Computed values

With PBEsol on rescaled r2SCAN geometries, we obtain for cleavage through a sheet of B on Ga sites in the (10-10) plane of GaN in P63mc (wurtzite structure, 1.51 B per nm² or 1 per 4 primitive cells of the plane, neutral cell, cut between atomic planes 1.84 Å apart, with Ga and N outermost on both sides) (remark: not checked against measurements) a change in the work of rigid separation from the pure host value, per boron atom of 0.33 eV, a σ<sub>max</sub> of the rigid traction–separation curve (estimated at the r²SCAN peak position) of 37.1 GPa and a relative change in cohesive strength vs. the pure crystal (estimated at the r2SCAN peak-stress separation) of 3.0 %.